VIr2Pd intermetallic (space group No. 40) | DFT (r2SCAN) | V–Ir nearest-neighbor distance 2.64 Å | closest Ir–Ir contact distance 2.67 Å | closest Pd–Pd contact distance 2.68 Å
Li2MgGeS4 (space group No. 31) | DFT (r2SCAN) | Ge–S nearest-neighbor distance 2.22 Å | Li–S nearest-neighbor distance 2.39 Å | Mg–S nearest-neighbor distance 2.44 Å
CaYCuGa intermetallic (space group No. 216) | DFT (r2SCAN) | Ca–Ga nearest-neighbor distance 3.07 Å | Y–Cu nearest-neighbor distance 3.07 Å
HgI2Cl (space group No. 1) | r2SCAN+rVV10 | Hg–Cl nearest-neighbor distance 2.34 Å | Hg–I nearest-neighbor distance 2.61 Å | closest I–I contact distance 2.77 Å
MgAl2(AsO4)2(OH)2·8H2O (space group P-1) | DFT (r2SCAN) | H–O nearest-neighbor distance 0.97 Å | As–O nearest-neighbor distance 1.68 Å | Al–O nearest-neighbor distance 1.85 Å | Mg–O nearest-neighbor distance 2.06 Å
barium thulium copper oxide (Ba2TmCu4O8) (space group No. 65) | DFT (r2SCAN) | Cu–O nearest-neighbor distance 1.82 Å | Tm–O nearest-neighbor distance 2.36 Å | Ba–O nearest-neighbor distance 2.73 Å
YMg2Au4Ga intermetallic (space group No. 166) | DFT (r2SCAN) | Au–Ga nearest-neighbor distance 2.73 Å | Mg–Au nearest-neighbor distance 2.76 Å | Y–Au nearest-neighbor distance 3.04 Å
francium gadolinium copper sulfide (Fr2Gd4Cu4S9) (space group No. 12) | DFT (r2SCAN) | Cu–S nearest-neighbor distance 2.24 Å | Gd–S nearest-neighbor distance 2.73 Å | Fr–S nearest-neighbor distance 3.42 Å
TlSr2YCl8 (space group P2/m) | r2SCAN+rVV10 | Y–Cl nearest-neighbor distance 2.62 Å | Sr–Cl nearest-neighbor distance 2.83 Å | Tl–Cl nearest-neighbor distance 3.02 Å
rubidium europium beryllium fluoride (RbEuBeF6) (space group No. 11) | DFT (r2SCAN) | Be–F nearest-neighbor distance 1.54 Å | Eu–F nearest-neighbor distance 2.30 Å | Rb–F nearest-neighbor distance 2.85 Å
Mg2HfPd3 intermetallic (space group No. 123) | DFT (r2SCAN) | Mg–Pd nearest-neighbor distance 2.76 Å | Hf–Pd nearest-neighbor distance 2.79 Å
La2Ni3Cu intermetallic (space group No. 69) | DFT (r2SCAN) | closest Ni–Ni contact distance 2.34 Å | Ni–Cu nearest-neighbor distance 2.41 Å | La–Ni nearest-neighbor distance 3.07 Å | La–Cu nearest-neighbor distance 3.10 Å
Ba6Sr (space group R-3m) | DFT (r2SCAN) | closest Ba–Ba contact distance 4.33 Å | Ba–Sr nearest-neighbor distance 4.36 Å
C15HF11N2O2 (space group No. 36) | r2SCAN+rVV10 | C–H nearest-neighbor distance 1.09 Å | C–O nearest-neighbor distance 1.20 Å | C–F nearest-neighbor distance 1.33 Å | C–N nearest-neighbor distance 1.37 Å | closest C–C contact distance 1.38 Å
Zr2Si (space group Pnma) | DFT (r2SCAN) | Zr–Si nearest-neighbor distance 2.72 Å
Fr2MoO2S2 (space group No. 15) | r2SCAN+rVV10 | Mo–O nearest-neighbor distance 1.75 Å | Mo–S nearest-neighbor distance 2.22 Å | Fr–O nearest-neighbor distance 3.07 Å
Cs3Pa3US8 (space group R-3m) | r2SCAN+rVV10 | Pa–S nearest-neighbor distance 2.77 Å | U–S nearest-neighbor distance 2.80 Å | Cs–S nearest-neighbor distance 3.48 Å
calcium palladium silicide (CaPd2Si) (space group No. 62) | DFT (r2SCAN) | Pd–Si nearest-neighbor distance 2.48 Å | Ca–Pd nearest-neighbor distance 2.92 Å
HfNiAu intermetallic (space group No. 63) | DFT (r2SCAN) | Hf–Ni nearest-neighbor distance 2.73 Å | Ni–Au nearest-neighbor distance 2.75 Å
potassium manganese sulfide (K5Mn2S6) (space group No. 15) | r2SCAN+rVV10 | Mn–S nearest-neighbor distance 2.17 Å | K–S nearest-neighbor distance 3.06 Å
yttrium iron silicide (YFeSi) (space group No. 62) | DFT (r2SCAN) | Fe–Si nearest-neighbor distance 2.45 Å | Y–Si nearest-neighbor distance 2.92 Å
YAl3Cl12 (space group P3112) | r2SCAN+rVV10 | Al–Cl nearest-neighbor distance 2.09 Å | Y–Cl nearest-neighbor distance 2.73 Å
Rb2PuHCl6 (space group No. 2) | r2SCAN+rVV10 | H–Cl nearest-neighbor distance 1.55 Å | Pu–Cl nearest-neighbor distance 2.67 Å | Rb–Cl nearest-neighbor distance 3.23 Å
KBrF6 (space group No. 166) | DFT (r2SCAN) | Br–F nearest-neighbor distance 1.88 Å | K–F nearest-neighbor distance 2.87 Å
chromium iron arsenide (CrFe3As4) (space group No. 6) | DFT (r2SCAN) | Fe–As nearest-neighbor distance 2.37 Å | Cr–As nearest-neighbor distance 2.44 Å
Ba3Cu2O4Cl2 (space group No. 51) | DFT (r2SCAN) | Cu–O nearest-neighbor distance 1.98 Å | Cu–Cl nearest-neighbor distance 2.61 Å | Ba–O nearest-neighbor distance 2.65 Å | Ba–Cl nearest-neighbor distance 3.17 Å
silver manganese indium telluride (AgMnIn2Te4) (space group No. 42) | r2SCAN+rVV10 | Mn–Te nearest-neighbor distance 2.71 Å | Ag–Te nearest-neighbor distance 2.79 Å | In–Te nearest-neighbor distance 2.85 Å
Tl2AgCuF8 (space group P-1) | r2SCAN+U | Cu–F nearest-neighbor distance 1.87 Å | Tl–F nearest-neighbor distance 2.25 Å | Ag–F nearest-neighbor distance 2.27 Å
SrTiPt intermetallic (space group No. 129) | DFT (r2SCAN) | Ti–Pt nearest-neighbor distance 2.57 Å | Sr–Ti nearest-neighbor distance 3.43 Å
Co4MnS8 (space group C2/m) | DFT (r2SCAN) | Co–S nearest-neighbor distance 2.20 Å | Mn–S nearest-neighbor distance 2.39 Å
Ce2Ir3Be intermetallic (space group No. 166) | DFT (r2SCAN) | Ir–Be nearest-neighbor distance 2.49 Å | Ce–Ir nearest-neighbor distance 2.86 Å
C7H8BNO2 (space group No. 19) | r2SCAN+rVV10 | C–H nearest-neighbor distance 1.08 Å | C–N nearest-neighbor distance 1.34 Å | closest C–C contact distance 1.38 Å | C–O nearest-neighbor distance 1.43 Å | B–O nearest-neighbor distance 1.45 Å